Formula; Symmetry; Theory; Result
Ag3Nd2CsTe5; Cmcm; r2SCAN+rVV10; "B/G 1.91; longitudinal sound velocity vL 3.08 km/s; transverse sound velocity 1.71 km/s; average acoustic velocity 1.91 km/s; T_Debye 179 K; κ_min 0.36 W/mK"
ZnIrZrSc; F-43m; r2SCAN; "ε2^inter(0.5 eV) 52; ε2^inter(0.75 eV) 44; ε2^inter(1 eV) 33; ε2^inter(1.25 eV) 34; ε2^inter(1.5 eV) 27; ε2^inter(2 eV) 11"
UC10O2N2H10Cl4; P-1; r2SCAN+rVV10; "conduction-band effective mass at 3° to the b direction 4.4 m₀; effective mass mn* for electrons 21° away from [101] 8.6 m₀; effective mass of conduction electrons along a direction inclined 13° to the reciprocal lattice vector a* 14 m₀"
C15H14FNO2; C2; r2SCAN+rVV10; heat of formation -0.18 eV/atom
C15H12MoN2O6; P-1; r2SCAN+rVV10; "mean Bader basin volume V_Bader of N 12.9 Å3; mean Bader basin volume V_Bader of H 6.0 Å3; mean Bader basin volume V_Bader of Mo 9.5 Å3; mean Bader basin volume V_Bader of C 9.6 Å3; mean Bader basin volume V_Bader of O 16.1 Å3"
TaMn4Pt15; P4/mmm; r2SCAN; heat of formation -0.58 eV/atom
RhNiCrMo; Pmmm; r2SCAN; "σ_abs/V for a small spherical nanoparticle in water at λ = 400–700 nm 7.1 μm²/μm³; σ_abs/V for a small spherical nanoparticle in water at λ = 700–1350 nm 2.8 μm²/μm³"
IrV2Si2; P4/mbm; r2SCAN; "mean Bader basin volume V_Bader of V 10.4 Å3; mean Bader basin volume V_Bader of Ir 23.0 Å3; mean Bader basin volume V_Bader of Si 12.6 Å3"
Ga6Co5Fe; Immm; r2SCAN; "mean atoms-in-molecules (AIM) charge on Fe -0.12 e; mean atoms-in-molecules (AIM) charge on Co -0.32 e; mean atoms-in-molecules (AIM) charge on Ga 0.29 e"
Hf5O2N5; C2/m; r2SCAN; "colour parameter L* 52; colour parameter a* 3; yellowness (b*) -3; chroma (C*ab) 4"
SrFeC; P4/nmm; r2SCAN+rVV10; "C-site Vzz 1.38 ×10²¹ V/m²; EFG asymmetry (C) 0.00"
Ag2Ca2F7; C2/m; r2SCAN; "Ag-site Vzz -4.04 ×10²¹ V/m²; EFG asymmetry (Ag) 0.51; Ca-site Vzz -2.36 ×10²¹ V/m²; EFG asymmetry (Ca) 0.28; magnitude of CQ(Ca) 2.32 MHz; highest-frequency Ca NQR line 0.494 MHz"
TaScMg2N4; P2/m; r2SCAN; single-crystal elastic constant C46 -44.4 GPa
ScMn2Ba3O9; P-3m1; r2SCAN+U; "σ_abs/V for a small spherical nanoparticle in water at λ = 400–700 nm 8.1 μm²/μm³; σ_abs/V for a small spherical nanoparticle in water at λ = 700–1350 nm 1.1 μm²/μm³"
TaFrN2; Fd-3m; r2SCAN shifted to the HSE06 gap; "E_onset (direct absorption, α = 10/μm) 3.36 eV; optical absorption coefficient for vertical transitions at a wavelength of 589 nm 0.00 per μm; ideal solar cell efficiency η (thickness L = 0.5 μm, direct absorption) 3.2 %"
Cr3SBr7; P3m1; r2SCAN+U+rVV10; average spin moment per Cr atom including induced moments 3 Bohr magnetons